Within HSE06, Ba2Mn(AsO4)2 (P21/c) is found to have a computed VBM–CBM gap of 4.07 eV.
Within HSE06, olivine-type Na$_2$BeF$_4$ is found to have a computed VBM–CBM gap of 9.14 eV.
NbNi$_6$Zn (P4/mmm) was studied in r²SCAN, where its computed VBM–CBM gap equals 0.00 eV.
NaLiCu$_2$Cl$_4$ (I$\bar{4}$2m) was studied in HSE06, where its computed VBM–CBM gap equals 3.51 eV.
Within r²SCAN, CaY4Zn5 (P4/mmm) is found to have a computed VBM–CBM gap of 0.00 eV.
Within r²SCAN, Zr$_5$Si$_3$Sb (P6$_3$/mcm) is found to have a computed VBM–CBM gap of 0.00 eV.
Within HSE06, RbCeIn2Cl6 (R3) is found to have a computed VBM–CBM gap of 4.40 eV.
Within HSE06, C$_{12}$H$_{24}$MgO$_2$ (P$\bar{1}$) is found to have a computed VBM–CBM gap of 4.67 eV.
Ge$_2$Sb$_2$Te$_5$ (Cm) was studied in HSE06, where its computed VBM–CBM gap equals 0.00 eV. As measured, Ge2Sb2Te5 (hexagonal) has an optical gap of 0.5 eV (degenerate p-type, Burstein-Moss shifted).
Within r²SCAN, ZrOsGe (P$\bar{6}$2m) is found to have a computed VBM–CBM gap of 0.00 eV.
Mn$_3$RhTe$_8$ (R$\bar{3}$m) was studied in HSE06, where its computed VBM–CBM gap equals 0.00 eV.
Within r²SCAN, LaPtSi2 (Cmcm) is found to have a computed VBM–CBM gap of 0.00 eV.
Within HSE06, CsRbCa$_2$P$_2$ (P4mm) is found to have a computed VBM–CBM gap of 2.32 eV.
Rb2ZnF6 (Fm-3m) was studied in HSE06, where its computed VBM–CBM gap equals 2.08 eV.
V3OF5 (C2/m) was studied in HSE06, where its computed VBM–CBM gap equals 0.47 eV.
Within HSE06, Tl$_3$U$_2$TiSe$_6$ (C2/m) is found to have a computed VBM–CBM gap of 0.29 eV.
AgMn$_2$SnSe$_4$ (I$\bar{4}$2m) was studied in HSE06, where its computed VBM–CBM gap equals 0.00 eV.
Rb$_3$BaAc$_2$O$_6$ (C2/m) was studied in HSE06, where its computed VBM–CBM gap equals 0.14 eV.
Within HSE06, Na$_4$BiNp$_3$S$_8$ (R$\bar{3}$m) is found to have a computed VBM–CBM gap of 1.65 eV.
MgCdS$_2$ (R$\bar{3}$m) was studied in HSE06, where its computed VBM–CBM gap equals 2.41 eV.
Within HSE06, C$_6$H$_{12}$N$_5$NaO$_5$ (P$\bar{1}$) is found to have a computed VBM–CBM gap of 3.81 eV.
Within r²SCAN, Zr$_2$TiIr$_2$In$_3$ (Amm2) is found to have a computed VBM–CBM gap of 0.00 eV.
Rh$_2$AuIn (Fm$\bar{3}$m) was studied in HSE06, where its computed VBM–CBM gap equals 0.00 eV.
BeBrF (P2$_1$/c) was studied in HSE06, where its computed VBM–CBM gap equals 6.86 eV.